First-principles data

[DFT (PBEsol)] Ge, S_Ge–O_i center, experimental lattice parameters, charge state +1, Cs symmetry (remark: the cell may be too small): mean O–Ge distance over 2 neighbors of the defect O atom in a 64-site cell with one k-point = 1.780 angstrom, mean S–Ge distance over 2 neighbors of the defect S atom in a 64-site cell with one k-point = 2.403 angstrom